Crystal & Case & Theory & Remark & ⁶¹Ni anisotropic hyperfine coupling (A$_∥$ − A$_{iso}$)/2 [MHz] \\
\hline
4H-silicon carbide & nickel interstitial defect (Ni$_{i}$), 4H polytype, charge +2, spin 1, about C3v symmetry, nucleus: Ni with 6 C at 2.08 to 2.26 Å and 6 Si at 2.15 to 2.56 Å, part of the defect and with the most spin & r2SCAN on HSE06 geometries & transition-metal guests' couplings missed their lab check; the orbital term is left out, and may be large & 0.94 \\
monoclinic hafnia & nickel dopant on a hafnium site (NiHf), charge +2, spin 1, about C1 symmetry, nucleus: Ni with 6 O at 1.84 to 2.01 Å, part of the defect, 1.94 Å from the atom with the most spin & DD-PBE0 on HSE06 geometries & transition-metal guests' couplings missed their lab check; a lower, rearranged state exists; the orbital term is left out, and may be large & 0.76 \\